DFT results

rVV10 gives Ta-site In (InTa) (site 1 of 2) in 4Hb-TaSe2 in P6_3/mmc (sublattice concentration 1/16) (remark: doubtful: the cells may differ in a second way, such as a distortion that only some of them made, so their differences needn't come from the stated change) a mean density of states in a window of roughly ±0.4 eV centred on EF of 0.541 states/eV per atom. DFT-HSE06 predicts that Hg substituting for Al in AlPS3Se in P1 (1 in 6) (remark: doubtful: it includes the strain energy of another functional's geometry) has a substitution energy of 3.72 eV. AM05 gives Mg4RhCu3 in P4/mmm a mean density of states in a window of roughly ±0.4 eV centred on EF of 0.397 states/eV per atom. BEEF-vdW predicts that the (001) surface of RbReO4 in I41/a (6.5 Å film) has a calculated bandgap of 4.52 eV. DFT-r2SCAN predicts that the (010) surface of Na2PtTe2 in Cmc21 (11.4 Å film) has a mean distance to the closest neighbouring atom of 2.820 Å, a film thickness (nucleus to nucleus) of 11.28 Å and a closest atom–atom distance of 2.633 Å. revTPSS predicts that the (11-20) facet of AgF2H in R-3m (thickness t = 5.5 Å) (remark: doubtful: it includes the strain energy of another functional's geometry) has a surface energy σ of 0.15 J/m^2. HLE17 predicts that the (1 1 0) facet of Pb3S2I2 in C2/m (thickness t = 12.3 Å) has an electron affinity (EA) of 4.23 eV. optB86b-vdW predicts that the (1 0 0) facet of Rb2UO4 in I4/mmm (thickness t = 10.8 Å) has a calculated bandgap of 0.89 eV. r2SCAN+rVV10 predicts that a nanosheet of ordered W0.6Mo0.4S2 has an IP of 6.05 eV. r2SCAN+D3(BJ) predicts that a nanosheet of Li2PdBr6 in P-31m (number of layers: 4) has an electron affinity (EA) of 5.98 eV. r2SCAN+D3(BJ) gives Bi substituting for Te (site 1 of 2) in Pt5S2Se6Te2 in P1 (1 in 4) a mean density of states in a window of roughly ±0.4 eV centred on EF of 0.223 states/eV per atom. HISS gives a neutral Au vacancy (site 1 of 4) in AuInSn in Cm (36-atom cell) a mean density of states in a window of roughly ±0.4 eV centred on EF of 0.333 states/eV per atom.